* SiF4 adsorbate on β-phase Si3N4(0001) with 6.0 F and 6.0 NH per nm², molecularly adsorbed at 0.67 per nm²: RPBE-D3//r2SCAN+rVV10 (remark: not checked against measurements) adsorption energy E_ads (negative = exothermic) -0.27 eV
* Ta(CH3)2Cl2* → Ta(CH3)Cl2* + CH3* on Si-terminated TaSi2(10-12): r2SCAN+rVV10//rev-vdW-DF2 (remark: the same calculation in rev-vdW-DF2 missed its lab check; the surface itself rearranges; the saddle has no imaginary mode on a rigid slab; the saddle is mainly another motion than the bond's breaking) forward activation barrier from the adsorbed reactant 0.36 eV